compound, symmetry, functional, remark, static dielectric constant
NaPdO6I, #149, GGA-PBEsol, -, 8.6
La3ScO6, R3, GGA-PBEsol, -, 23.5
AgCuAl2Te4, #121, SOGGA, doubtful, 11.8
ordered Cs0.5Rb0.5VN2, #216, GGA-PBEsol, doubtful, 63.0
Ca2CdPAs, #36, GGA-PBEsol, doubtful, 17.7
NaAgTa2N4, #82, GGA-PBEsol, -, 12.0
ordered BeZn2Te0.5Se2.5, #8, GGA-PBEsol, doubtful, 9.9
ordered LiTa2.5Nb0.5O8, #7, GGA-PBEsol, -, 29.5
Zn6Se4TeS, #21, GGA-PBEsol, doubtful, 10.5
ordered MgAl1.5Ga0.5O4, #8, GGA-PBEsol, -, 9.3
Zn12Si5GeO24, #1, GGA-PBEsol, -, 7.6
TaNbO5, #26, GGA-PBEsol, -, 15.4
Ag3ScAl2O6, #12, GGA-PBEsol, -, 11.9
K3ZnH5, #140, GGA-PBEsol, -, 8.4
ordered ZnTe0.2S0.4Se0.4, #1, GGA-PBEsol, -, 10.3
HgZn3Se4, Pmn21, GGA-PBEsol, doubtful, 12.5